compound & case & theory & remark & result \\
\hline
water-solvated [SbCl3(H2O)] complex & four-coordinate seesaw, total spin 0 & B3LYP-D4/C-PCM with 12 explicit outer waters & - & d_avg(Sb–Cl) 2.469 Å; average Sb–Ow bond distance 2.416 Å; no. of H-bonds donated to outer H₂O 2; number of hydrogen bonds accepted from outer-sphere water molecules 2 \\
the gas-phase reaction SiCl(CH3)3 + SiH3OH → Si(CH3)3(OSiH3) + HCl & second reactant: a molecular model of a lone silanol, in its smallest model; surface modeled: silica & transition-state theory with Eckart tunneling on PBE0-D3(BJ)//ωB97X-D3(BJ) & not checked against measurements & log10 k_HPL at 100 °C (k in cm³/molecule/s) -29.6; log10 k_HPL at 200 °C (k in cm³/molecule/s) -26.5; log10 k_HPL at 300 °C (k in cm³/molecule/s) -24.5; log10 k_HPL at 400 °C (k in cm³/molecule/s) -23.0 \\
splitting of surface-bound HCl into chlorine and hydrogen adatoms on the (110) face of molybdenum precovered with 10.7 oxygen atoms per square nanometer & slab cell with a surface area of 1.12 nm² & r2SCAN+rVV10//rev-vdW-DF2 & the same calculation in rev-vdW-DF2 missed its lab check on clean surfaces' barriers; the layer rearranges into a lower form than its reference; the layer has a lower arrangement that the search missed; the saddle is mainly another motion than the bond's breaking & reverse activation barrier from the separately adsorbed products 2.19 eV \\
amorphous InGaZnO4 with a low mass density of 5.24 g cm⁻³ & O atom (bonded to 1 In, 1 Ga and 1 Zn; 2.31 Å from the defect) at an O vacancy (charge +2; the missing O was bonded to 2 Ga and 2 Zn; nearest metals Zn at 1.8 Å, Zn at 2.5 Å, Ga at 2.5 Å, Ga at 2.6 Å and Zn at 3.5 Å) & LAK on r2SCAN geometries & such values missed their lab check; a learned potential made the glass; includes a lasting rearrangement of the glass & ¹⁷O QCC (C_Q) 5.70 MHz \\